Calculated properties

1. VHfO₄ (P2₁/c): GGA-PBE (remark: doubtful: the average over energy may be far from the value at the Fermi level itself, and can even change the other way) spin polarisation near the Fermi level 98.70 %
2. MnWSb2 (P-3m1): GGA-PBE (remark: doubtful) spin polarisation near the Fermi level -53.00 %